Simulation summary

compound  symmetry  system  method  remark  result
amorphous SiO₂ film surface with an areal OH density of 4.1/nm²  -  MoCl5 adsorbed on a full inhibitor layer of butylphosphonic acid (bound by BuPO3H2 + OH* → PC4H10O3* + H2O; 3.4 per nm²), less one molecule per cell,, at a gas pressure of 10 Pa, in a 1.45 nm² simulation cell  transition-state theory on r2SCAN+rVV10  not checked against measurements; one patch of a glass that a learned potential made; the slab has a lower form; with estimated vibrations  log10 θeq of the intact molecule at 400 °C, neglecting reactions -1.5
antipolar Pbca phase of ZrO₂ with 12.5% of the cations replaced by Gd, another 6.25% by Ge and 3.12% of the O atoms removed for charge compensation  -  σ = 0, single SQS configuration, Zr₂₆Gd₄Ge₂O₆₂  r2SCAN+rVV10  -  effective coordination number of Gd 7.0; mean Gd bond length 2.317 Å; effective coordination number of Zr 6.5; mean Zr bond length 2.141 Å; effective coordination number of Ge 4.9; mean Ge bond length 1.858 Å
reaction Al(CH3CH(CH2)CH3)2(Cp)* → Al(CH3CH(CH2)CH3)2* + (Cp)* on Al-terminated Al3Ta(110)  -  -  harmonic transition-state theory on RPBE//rev-vdW-DF2  the barrier may be too low, as DFT didn't follow the whole path; the reactant is unbound in this method, so this means little  200 °C forward rate constant, log10(k/s⁻¹) 12.4; 300 °C forward rate constant, log10(k/s⁻¹) 12.4; 400 °C forward rate constant, log10(k/s⁻¹) 12.5
amorphous In-Ga-Zn-O (In:Ga:Zn = 1:2:1)  -  O atom (bonded to 1 In, 1 Ga and 1 Zn at 1.81 to 2.15 Å), non-defective cell, melt-quench realization 4  r2SCAN with semicore states  such values missed their lab check; a learned potential made the glass; the sign means little, as η is near 1  ¹⁷O C_Q 4.43 MHz
dissociation of adsorbed AlHCl₂ into adsorbed AlHCl and Cl on Mo(110)  -  -  optB88-vdW//rev-vdW-DF2  this method puts whole depositions too far uphill  ΔE of reaction with adsorbates at infinite separation -0.66 eV
GaN  -  interstitial molybdenum (Moᵢ)  r2SCAN with HSE06 band edges  a lower state may be missing; less sure for a partly filled d or f shell; an unsure finite-size correction; the host's gap may be too narrow  (4+/3+) level relative to the valence band maximum 0.71 eV; (4+/3+) level's depth below the conduction band minimum 2.51 eV; (3+/2+) level relative to the valence band maximum 1.55 eV; (3+/2+) level's depth below the conduction band minimum 1.66 eV
HfSiO₄  I4₁/amd  nitrogen dopant on an oxygen site (N_{O}), charge 0, spin 1/2, about Cs symmetry, nucleus: Si with 3 O at 1.62 Å and 1 N at 1.71 Å, 1.71 Å from the atom with the most spin  DFT-HSE06  -  local spin population from Voronoi analysis 0.015 electrons; integrated s spin density inside the atomic PAW sphere -0.004 electrons; p contribution to the site's PAW-sphere spin magnetisation -0.005 electrons; atomic d spin population ρd (PAW sphere) 0.009 electrons
ZnO (P63mc) with In on 2.78% of the Zn sites (1.2×10²¹ cm⁻³)  -  periodic array of neutral dopants, at the undoped r2SCAN lattice, no spin-orbit coupling  TASK on r2SCAN geometries  the same calculation in HSE06 missed its lab check  computed Eg(charged) − Eg(neutral) for the undoped host with as many extra electrons in jellium -0.068 eV; absorption-edge upshift ΔE (undoped host + jellium, same electron concentration n) 1.225 eV; Drude effective mass of the pure host with as many conduction electrons on a homogeneous positive background 0.458 m0; Drude plasma frequency of the pristine host with the same electron concentration and a uniform compensating background 1.88 eV
CH₂F₂/Ge(100)-p(2×2), clean surface with buckled dimers  -  intact molecule, surface coverage 0.78 nm^-2  r2SCAN+rVV10  -  min. nonbonded d(F···Ge), F in adsorbate, Ge in surface 2.61 Å; maximum adsorption-induced C–F bond length change 0.023 Å; maximum adsorption-induced C–H bond length change -0.002 Å
gas-phase reaction Nb(NtBu)(NEtMe)3 → Nb(NtBu)(NEtMe)2 + NEtMe  -  -  a collision-limit estimate on ωB97M(2)//PBE0-D3(BJ)  not checked against measurements  upper-bound log10 k(p→∞) at 200 °C, with k in s⁻¹ -18.6; upper-bound log10 k(p→∞) at 300 °C, with k in s⁻¹ -11.7; upper-bound log10 k(p→∞) at 400 °C, with k in s⁻¹ -6.9
Al(Me-amd)(C₂H₅) adsorption on the Al/Co-terminated (110) surface of CoAl  -  Me-amd: N,N'-dimethylacetamidinate  RPBE//rev-vdW-DF2  the same calculation in rev-vdW-DF2 missed its lab check  formation energy relative to Al(s), CH₄(g), NH₃(g) and H₂(g) 5.51 eV
polar o-Hf₀.₅Zr₀.₅O₂ with 6.25% of the cations replaced by Sc and 1.56% of the O sites left vacant as compensation  -  (111) film, 0% biaxial strain, Hf₁₅Zr₁₅Sc₂O₆₃ SQS cell, homogeneous polarization switching with polar and spacer layers interchanged  DFT-PBEsol  not checked against measurements  activation barrier for ferroelectric switching 50.8 meV per formula unit; ΔE(reversed − initial), same dopant site occupancy 13.4 meV per formula unit; Ps = ΔP/2 along the c axis 50.6 μC/cm2
Si(OSiH₃)₂(CH₃)-OSiH₃ + H2O reaction (aqueous, H₃PO₄-assisted, Si-O cleavage, low-k OSG cluster model)  -  3 additional explicit water molecules, 1 M etchant, associative mechanism  ωB97M-V/C-PCM//B3LYP-D4  this method missed its lab check  relative Gibbs energy of the pre-reactive complex (25 °C, separated reactants as zero) 32.6 kJ/mol; relative Gibbs energy of the intermediate adduct (25 °C, separated reactants taken as zero) 114.7 kJ/mol; free energy of the second transition state (Si–O bond breaking and 2 hydrogen transfers) with respect to the isolated reactants at 25 °C 117.5 kJ/mol; Gibbs free energy of the product complex relative to the separated reactants at 25 °C 38.1 kJ/mol
reaction MoH2Cp2* + H* → MoH2(Cp)* + CpH* on Si-terminated tetragonal MoSi2(112)  -  -  harmonic transition-state theory on rev-vdW-DF2  this method missed its lab check on barriers; the path may rise further; only an estimate, as no saddle converged; further bonds break past the saddle  log10 k_fwd (s⁻¹ per site, unit coverages) at 200 °C -4.2; log10 k_fwd (s⁻¹ per site, unit coverages) at 300 °C -1.1; log10 k_fwd (s⁻¹ per site, unit coverages) at 400 °C 1.2; log10 kb (s⁻¹ per site, unit coverages) at 300 °C -14.1
solid Hf(C16H34N2O2)(OiPr)2 (C16H34N2O2 has SMILES CN(CCN(C)CC([O-])C(C)(C)C)CC([O-])C(C)(C)C)  -  molecular crystal, space group P-1, 2 formula units per primitive cell, hypothetical packing copied from the Ti analogue  r2SCAN+rVV10//rev-vdW-DF2  the same calculation in rev-vdW-DF2 missed its lab check on differences between like compounds  electronic sublimation energy (no vibrational corrections) 146.1 kJ/mol; ΔH_subl at 298 K (est., static energy less 2RT) 141.2 kJ/mol
gas-phase reaction MoO2 → MoO + O  -  -  CCSD(T)//PBE0-D3(BJ)  not checked against measurements; a large T1 diagnostic  reaction enthalpy for bond cleavage at 298 K 625.9 kJ/mol